| compound | case | method | remark | bond length d_Si–Cl in the product for the bond formed in the reaction [angstrom] | bond length d_Si–H in the product for the bond formed in the reaction [angstrom] |
|---|---|---|---|---|---|
| Cl-terminated Si(100)-(2×1) (one Cl per dimer atom) | etch step (*Si)2(*SiCl)SiCl + HCl(g) → (*Si)2SiCl2 + *SiHCl (HCl breaking the Si-Si dimer bond; doped with P; P in place of a subsurface Si, two bonds from the site), 1.18 nm² surface cell | r2SCAN+rVV10 | a state is metallic, and so sensitive to the k-mesh; for very heavy doping, and the dopant's effect is uncertain by about 0.1 eV | 2.07 | 1.51 |